[r2SCAN] cuprite (dicopper oxide): calculated bandgap = 0.83 eV; vs lab value: band gap = 2.2 eV (0 K)
[HSEsol] lithium copper bromide LiCuBr2 (space group Pmn21, No. 31), (100) slab, 8.0 Å thick film: calculated bandgap = 3.70 eV
[HSE06@PBE] galena (lead sulphide), (001) slab, 11.8 Å thick film: calculated bandgap = 1.64 eV; vs lab value: bulk PbS (Fm-3m): band gap = 0.41 eV (direct)
[PBE0@PBE] YIn2N3 (space group Immm), (010) surface, 7.2 Å film: calculated bandgap = 1.93 eV